Simulation summary

compound, symmetry, system, method, remark, result
"hydroxylated monoclinic HfO2(-111), with 2.3 terminal OH and 2.3 bridging OH per nm²", -, "reaction O-Zr(C5H5)(NMe2)2* + H2O → O-Zr(C5H5)(NMe2)(OH)* + HNMe2 (co-reactant's ligand exchange; following O-H* + ZrCp(NMe2)3 → O-Zr(C5H5)(NMe2)2* + HNMe2; the grafted Zr is bonded to two O of the surface), 1.31 nm² cell", r2SCAN+rVV10, -, TS distance between the H and N atoms that become bonded 1.44 angstrom; TS distance between the Zr and O atoms that become bonded 2.24 angstrom; d(O–H) at the TS (bond cleaved) 1.08 angstrom; d(Hf–N) at the TS (bond cleaved) 2.33 angstrom; d(Zr–N) at the TS (bond cleaved) 2.94 angstrom; lower bound on the magnitude of the imaginary frequency at the transition state 287 cm^-1
fluorinated silicate glass (SiOF) containing 7 at.% F (Si₃₆F₈O₆₈ cell), -, "reaction Si-O + HBr → Si-Br + H-O of one molecule with one Si-O bond, at one 1.63 Å bond picked for a low product, with the attacked Si bonded to 4 O, and the leaving O to 2 Si at an angle of 128° to the bond", r2SCAN+rVV10, the glass is a bond-switching model, zero-point shift in the energy of the molecular precursor state at the bond (free gas and empty glass as reference) 0.05 eV; change in zero-point energy on reaction (from the free molecule and the empty glass) 0.13 eV
wurtzite GaN, P63mc, "In on Ga's site next to Mn on Ga's site, charge -1, spin 5/2, about Cs symmetry, nucleus: Ga with 4 N at 1.89 to 1.96 Å, 3.24 Å from the atom with the most spin, mean of 2 alike", hybrid DFT (HSE06), the isotropic part lacks core polarization, isotropic hyperfine parameter a(⁶⁹Ga) 10.1 MHz; ⁶⁹Ga anisotropic hyperfine parameter b (A∥ = a + 2b) 0.59 MHz
amorphous oxide with a metal composition of In:Ga:Zn = 2:1:3, -, "Zn atom (bonded to 5 O; to 4 O without the defect; 2.65 Å from the defect) at interstitial H (charge -1; as a hydroxyl; nearest metals In at 2.3 Å, In at 2.5 Å, Zn at 2.5 Å, Zn at 2.6 Å and Zn at 2.7 Å)", LAK on r2SCAN geometries, "such values missed their lab check; a learned potential made the glass; metals trap two of the electrons, and in HSE06 such forms are almost never as stable as charge +1", ⁶⁷Zn NMR quadrupolar coupling parameter C_Q 14.9 MHz
SiI₄* → SiI₃* + I* on the Ni/Si-terminated NiSi(010) surface (lattice parameters b < a < c), -, -, harmonic transition-state theory on rev-vdW-DF2, this method missed its lab check on barriers; an adsorbate has partly split; it probably has a faster way to split; an earlier saddle may be higher; a reactant or product has no intact minimum, "common logarithm of the rate constant of the back reaction in s⁻¹ per site, at 300 °C and unit coverages 10.0"
GaAs (gallium(III) arsenide), -, "Ta at an interstitial site (Taᵢ), charge +2, 3 unpaired electrons, no free-carrier scattering", r2SCAN + T-matrix and Boltzmann transport, this method missed its lab check on dopants that give free carriers; the defect's scattering is probably a little low; leaves out scattering by the defect's spin or reorientation, number density of defects degrading the 300 K lattice thermal conductivity by 10% 7.3e+18 cm^-3; number density of defects degrading the 300 K lattice thermal conductivity by 50% 9.6e+19 cm^-3
gas-phase dissociative ionization e⁻ + Mo(vtms)(CO)5 → Mo(CO)5⁺ + SiMe3(vinyl) + 2 e⁻, -, vtms: vinyltrimethylsilane, PBE0-D3(BJ)//ωB97X-D3(BJ), not checked against measurements, reaction threshold energy from thermochemistry at 0 K 9.55 eV
"Si0.5Ge0.5(100), with OH on each dimer's Si and H on its Ge, on alternate sides of the row", -, "surface Si atom (bonded to O and 2 Si, and to F of the adsorbate; 1.6 Å below the adsorbate-free surface's top heavy atom) beside reacted MoF6 (split into F5Mo (on Ge) and F (on Si)), coverage 0.82 per nm²", HSE06 ΔSCF on r2SCAN+rVV10 geometries, "its lab check passed, but had no case like this; one random arrangement of the alloy; other products may be lower", "Si 2p3/2 binding energy (referenced to the vacuum level of the adsorbate-free surface, calibrated to one measured line) 105.72 eV; Si 2p3/2 binding energy shift relative to the substrate peak 1.98 eV"
Ga-Zn-O in the amorphous phase (Ga:Zn at. ratio 2:1), -, "O atom (neighbours Ga at 1.86 Å (which has 4 O), Ga at 1.86 Å (4 O), Ga at 2.04 Å (5 O)), defect-free, quenched sample 7, 1 eV broadening, energy scale calibrated to ZnO's measured peak", LAK with a full core hole on r2SCAN geometries, such values missed their lab check; a learned potential made the glass, photon energy at which the O K-edge absorption cross section first reaches 0.25 Mb 532.53 eV; O K-edge absorption centroid position in the 528–548 eV window 538.60 eV; position of the only O K-edge absorption peak 534.9 eV
amorphous oxide with a metal composition of In:Ga:Zn = 1:4:1, -, "Ga atom (bonded to 5 O; 3.75 Å from the defect) at an O vacancy (charge 0; the missing O was bonded to 2 Ga and 1 Zn; nearest metals Zn at 1.3 Å, Ga at 1.5 Å, Ga at 2.9 Å, Ga at 3.2 Å and Ga at 3.3 Å)", DFT (r2SCAN), not checked against measurements; a learned potential made the glass; with the core hole its sign may differ, initial-state Ga 1s core-level binding energy shift relative to the Ga average in the defect-free film -0.26 eV; initial-state chemical shift of the Ga 1s XPS binding energy from the same atom's defect-free value -0.06 eV
Ga-Zn-O in the amorphous phase (Ga:Zn at. ratio 1:1), -, "O atom (bonded to 1 Ga and 3 Zn; to 1 Ga and 2 Zn without the defect; 2.52 Å from the defect) at interstitial H (charge -1; as H on metal; nearest metals Zn at 1.7 Å, Zn at 1.7 Å, Ga at 2.6 Å, Ga at 3.0 Å and Zn at 3.4 Å)", DFT (r2SCAN), "not checked against measurements; a learned potential made the glass; the structure isn't a minimum in HSE06; usually not the lowest form at this charge; without the cell's charged background, about 0.2 eV higher per unit of positive charge; with the core hole its sign may differ", initial-state O 1s core-level binding energy shift relative to the O average in the defect-free film -0.01 eV; initial-state chemical shift of the O 1s XPS binding energy from the same atom's defect-free value -0.28 eV
third intermediate in the aqueous cleavage of the Si-Si bond of SiH2(NH2)-SiH3 (a cluster model of silicon-rich nitride) by HF, -, "3 further explicit waters, etchant at 1 mol/L, associative path; at this point: with the bond broken and a new group on the center", ωB97M-V/SMD//B3LYP-D4, -, intrinsic atomic orbital partial charge on the central silicon atom 1.38 e; net atomic charge of the leaving Si from IAO population analysis -0.27 e
Al(N(CH3)2)3 adsorbed on Al-terminated θ-CuAl2(001) precovered with 6.6 I per nm², -, 1.83 nm² cell, rev-vdW-DF2, this method missed its lab check on clean surfaces; it binds differently on the clean surface, shift in adsorption energy vs. the clean surface (positive if weaker) 1.94 eV
C diffusion along the Σ7 (21-30)[0001] symmetric tilt grain boundary in hcp Ru, -, -, DFT (PBEsol), the same calculation in r2SCAN missed its lab check, "Q along [0001] (formation + migration) 0.79 eV; Q along [45̄10] (formation + migration) 1.94 eV; activation energy difference relative to bulk diffusion, along the easiest direction -0.79 eV; activation energy in the easiest direction minus the bulk value, plus the segregation energy -2.10 eV"
gas-phase ion-pair formation e⁻ + WO(NMe2)2 → WO(NMe2)⁻ + NMe2⁺ (rearranged) + e⁻, -, -, ωB97M-V//ωB97X-D3(BJ), not checked against measurements; a ground state's spin is unsure, reaction threshold energy from thermochemistry at 0 K 8.71 eV
4H-SiC, P63mc, "C on Si's site next to N on C's site, 4H polytype, charge -1, Cs symmetry", RPBE at r2SCAN's lattice, -, "mean separation of the defect's carbon atom from 3 neighbouring carbon atoms 1.592 angstrom; interatomic distance d_N–Si from the defect N, averaged over 3 adjacent Si atoms 1.777 angstrom"
InAs (space group F-43m) doped with 5.6×10²⁰ cm⁻³ Ca occupying 3.12% of the In sublattice, -, "periodic array of neutral dopants, at the undoped r2SCAN+rVV10 lattice, no spin-orbit coupling", HSE06 on r2SCAN geometries, not checked against measurements, zone-folding-corrected Fermi velocity ratio vF(doped)/vF(undoped band) 0.89; unfolded-band spectral weight at kF 93 %; fraction of the band's weight on calcium at the Fermi surface 1.7 %; replaced-atom character of the undoped band at the Fermi surface 0.8 %
amorphous In-Ga-Zn oxide (In:Ga:Zn = 1:3:2), -, "O atom (neighbours Ga at 1.89 Å (which has 5 O), Zn at 1.99 Å (4 O), Zn at 1.99 Å (4 O), Zn at 2.00 Å (4 O)), defect-free, quenched sample 8, 1 eV broadening, energy scale calibrated to ZnO's measured peak", r2SCAN with a full core hole, not checked against measurements; a learned potential made the glass, cross-section at the top of the only O K-edge NEXAFS peak 1.29 Mb
AlN (aluminum nitride), -, "Hf-Hf pair (Hf_Al–Hf_Al), charge 0, spin 1, about Cs symmetry, nucleus: Al with 4 N at 1.85 to 1.90 Å, 3.03 Å from the atom with the most spin", hybrid DFT (HSE06), the ground state is unsure, ²⁷Al quadrupolar coupling constant -3.44 MHz; asymmetry parameter η 0.51; net spin within the atom's Voronoi cell 0.041 electrons; s-projected spin magnetization within the atom's PAW sphere 0.002 electrons; PAW-sphere p spin population of the atom 0.002 electrons; d-projected spin magnetization within the atom's PAW sphere 0.006 electrons
reaction Mo((CH3)3CN)2(N(CH3)2)2(g) + 2 SiCl4(g) + 2 H2(g) → MoSi2(s) + 2 CH3C(CH2)CH3(g) + 2 CH3NCH2(g) + N2(g) + 8 HCl(g), -, -, rev-vdW-DF2, "this method missed its lab check, putting depositions too far uphill", ΔEel for the reaction 8.47 eV; reaction Gibbs energy at 200 °C with all gaseous species at partial pressures of 1 bar 1.93 eV; reaction Gibbs energy at 300 °C with all gaseous species at partial pressures of 1 bar 0.73 eV; reaction Gibbs energy at 400 °C with all gaseous species at partial pressures of 1 bar -0.48 eV
Cu (copper), Fm3̄m, "substitutional Ag-S pair (both on Cu sites), 108-site supercell", DFT (r2SCAN), this method missed its lab check on indium's pairs in Cu and Ag, binding energy Eb in the most energetically favorable arrangement identified (positive values indicate attraction) 0.045 eV
hexagonal boron nitride, -, "Al-N pair (Al_B–N_B), at the measured lattice, charge -1, spin 1/2, about C1 symmetry, nucleus: N with 3 B at 1.43 to 1.48 Å, 1.48 Å from the atom with the most spin, the higher in isotropic coupling's size of 2 such", hybrid DFT (HSE06), "this charge is never the stable one; a lower, rearranged state exists", ¹⁴N A-tensor eigenvalue of smallest magnitude 7.80 MHz; principal component of A(¹⁴N) with the second-largest magnitude 8.07 MHz; A(¹⁴N) principal value (largest in magnitude) 14.6 MHz; core-polarization contribution to the ¹⁴N isotropic hyperfine coupling constant -1.70 MHz
CH₃CHOH adsorbed on the (111) face of iridium with an existing adlayer of 1.9 EtCp/nm², -, 1.61 nm² cell, rev-vdW-DF2, -, minimum bond length from adsorbed-species carbon to surface iridium 2.10 angstrom; C–H bond distance in the adsorbate 1.10 angstrom; C–C bond length in the adsorbate 1.52 angstrom; C–O bond distance in the adsorbate 1.48 angstrom; O–H bond distance in the adsorbate 0.99 angstrom
MoC, P-6m2, interstitial Fe, DFT (r2SCAN), not checked against measurements, E_sol(Fe) vs. bulk Fe 5.93 eV
MgO (magnesia), -, "substitutional S on the O site (S_O), charge +3, spin 1/2, about C1 symmetry, nucleus: O with 6 Mg at 2.12 to 2.28 Å, 2.51 Å from the atom with the most spin", PBEsol on HSE06 geometries, this charge is never the stable one, isotropic ¹⁷O hyperfine constant A_iso -22.2 MHz; electron–nuclear dipolar coupling constant T for ¹⁷O (A∥ = A_iso + 2T) -39.4 MHz; CQ(¹⁷O) -4.52 MHz; net spin within the atom's Voronoi cell 0.256 electrons
"β-Si₃N₄(0001) surface with OH and NH densities of 6.0 and 6.0 per nm², after 4.0 HCl per nm² were adsorbed", -, 1.50 nm² cell, r2SCAN+rVV10, "a rebuilt layer, which a real surface needn't reach; the starting surface has a lower form", "vacuum-level shift ΔE_vac from the unmodified surface, with the slab-interior potential as reference 0.17 eV"
In-Ga-O in the amorphous phase (In:Ga at. ratio 1:5), -, "O atom (bonded to 1 In and 2 Ga; 2.26 Å from the defect) at an O vacancy holding one H (charge +1; as H on metal; the missing O was bonded to 3 Ga; nearest metals Ga at 1.5 Å, Ga at 1.9 Å, Ga at 3.4 Å, Ga at 3.6 Å and Ga at 3.6 Å)", HSE06 on r2SCAN geometries, such values missed their lab check; a learned potential made the glass; includes a lasting rearrangement of the glass, electric quadrupole coupling constant C_Q of the O-17 nucleus 6.05 MHz
glassy La₂Si₂O₇, -, "reaction La-O + H2 → La-H + H-O of one molecule with one La-O bond, lowest found in a search over such bonds", r2SCAN+rVV10, "barely checked against measurements; a learned potential made the glass; probably about 0.2 eV too low, to judge by coupled cluster on molecules; the search is unsure in glasses with a metal; the attacked bond doesn't fully break", transition-state energy relative to the gas-phase molecule and pristine glass 0.34 eV
"α-quartz SiO2(0001) with 9.7 geminal silanols per nm², after 6.3 exchanges per nm² of OH for F", -, "one impact of a neutral 25 eV Ar atom, incident along the normal, aimed at a point 0.1 Å from the highest Si atom, on a line that passes 1.10 Å from F 0.1 Å above the top and 1.50 Å from O 0.4 Å below the top, slab at 0 K, depths below the host's highest atom, negative above it", r2SCAN molecular dynamics, "one trajectory, not a mean", r(projectile–nearest atom) at t = 1.2 fs 3.24 angstrom; r(projectile–nearest atom) at t = 7.1 fs 2.64 angstrom; r(projectile–nearest atom) at t = 13 fs 2.09 angstrom; r(projectile–nearest atom) at t = 20.4 fs 1.73 angstrom; r(projectile–nearest atom) at t = 30.4 fs 1.73 angstrom; r(projectile–nearest atom) at t = 54.1 fs 2.18 angstrom
rock salt Al0.67Sc0.33N with As on 2.08% of the anion sites, -, "stress-free, one quasi-random Al32Sc16N47As cell", DFT (PBEsol), the same calculation in r2SCAN+rVV10 missed its lab check, energy referenced to the wurtzite polymorph 84.4 meV per formula unit
the gas-phase protolysis Ta(CH3)3Cl2 + CH3C(O)OH → Ta(CH3C(O)O)(CH3)3Cl + HCl, -, -, ωB97M-V//ωB97X-D3(BJ), this method missed its lab check on activation energies; the saddle lies below the separated products, "ΔH‡ (298 K, singlet path, vs. separated reactants) -8.7 kJ mol⁻¹"
H-terminated Ge(111) (one H per top Ge atom) with 4.8 H per nm² replaced by F, -, 1.25 nm² cell, r2SCAN+rVV10, from a provisional projection, "average back-bond ICOHP to Ge before surface modification (bonds that stay intact, surface Ge that receives 1 added F) -5.29 eV; mean ICOHP of remaining germanium–germanium back bonds after the modification at surface Ge attached to 1 added F -5.41 eV"